Simulation summary

Ca2Pt2O7 (Fd-3m) by r²SCAN => bulk modulus 163 GPa
OsSi2P4 (Cc) by r²SCAN => density 5.37 g/cm³, energy above competing phases 8 meV/atom, cohesive energy 4.83 eV/atom
K2MgAu9 (Pmmm) by r²SCAN => volume 21.5 Å³/atom
ZnNi3O4 (I4/mmm) by HSE => energy of formation -1.46 eV/atom
Ag2HfS3 (P31m) by r2SCAN+rVV10 => net moment 0.00 μB/atom
CdZn4Be3Se8 (P1) by r²SCAN => net moment 0.00 μB/atom
PdPtTe3 (P21/m) by r2SCAN+rVV10 => volume 23.9 Å³/atom
BiAlO3 (Pmc21) by r2SCAN, without spin-orbit coupling, over all directions => mean electron mass 0.36 m_e
Re2Si3 (I4/mmm) by r²SCAN => density 11.71 g/cm³, energy above competing phases 73 meV/atom, cohesive energy 6.14 eV/atom, states at Fermi level 0.16 per eV per atom
Li2Mg3HfW2O12 (R3) by a switching path (energies and Berry phases in r2SCAN+U) => ideal switching field 29.6 MV/cm
KBa7Sr7Gd(O2)16 (P1) by r²SCAN => energy above competing phases 43 meV/atom
MnPt4Al3 (I4/mmm) by r²SCAN => net moment 0.00 μB/atom